We ran r2SCAN on a freestanding sheet of hafnium disulfide and found that its unit-cell edge length a is 3.639 Å, its mean nearest-neighbour distance is 2.541 Å and its separation of the outermost nuclei along the surface normal is 2.859 Å. We ran r²SCAN+rVV10 on WTiMo2Te8 in Imm2, no. 44 and found that its unit-cell edge length a is 3.580 Å, its lattice parameter b is 28.07 Å, its unit-cell edge length c is 6.242 Å, its mass per unit volume is 7.648 g cm⁻³, its mean nearest-neighbour distance is 2.732 Å and its minimum first-shell coordination distance d_min of Mo is 2.729 Å. We ran r2SCAN on Lu2ScAlO6 in C2/m and found that its unit-cell edge length a is 9.271 Å, its lattice parameter b is 5.364 Å, its unit-cell edge length c is 5.309 Å, its mass per unit volume is 7.774 g cm⁻³, its mean nearest-neighbour distance is 1.973 Å and its interaxial angle β in the conventional cell is 123.1 deg. When Al2SSe2 in I4_1md, no. 109 is calculated with HSE06, the unit-cell edge length a is 6.975 Å, the unit-cell edge length c is 11.26 Å, the mass per unit volume is 2.958 g cm⁻³, the mean nearest-neighbour distance is 2.286 Å, the minimum first-shell coordination distance d_min of S is 2.203 Å and the maximum first-shell S–neighbour separation r_max is 2.203 Å. We ran r²SCAN+D3(BJ) on Pb4H6Cl10Si4 in P-1, no. 2 and found that its unit-cell edge length a is 6.801 Å, its lattice parameter b is 9.556 Å, its unit-cell edge length c is 9.792 Å, its mass per unit volume is 3.511 g cm⁻³, its mean nearest-neighbour distance is 1.935 Å and its minimum first-shell coordination distance d_min of Cl is 2.043 Å. We ran r2SCAN on Rh7In in Fm-3m and found that its unit-cell edge length a is 7.713 Å, its mass per unit volume is 12.09 g cm⁻³ and its mean nearest-neighbour distance is 2.727 Å. We ran HSE06 on a freestanding sheet of TiSn3Se8 (uniaxial strain εyy = +1.5%, y in-plane and ⊥ shortest lattice vector) and found that its unit-cell edge length a is 3.747 Å, its lattice parameter b is 13.32 Å, its mean nearest-neighbour distance is 2.647 Å, its separation of the outermost nuclei along the surface normal is 3.147 Å, its minimum first-shell coordination distance d_min of Ti is 2.584 Å and its maximum first-shell Ti–neighbour separation r_max is 2.619 Å. When Sr2RuFeO6 in C2/m, no. 12 (+0.5% uniaxial deformation along [100]) is calculated with HSE06 (remark: doubtful: a label or description may not fit the structure that was computed), the unit-cell edge length a is 9.579 Å.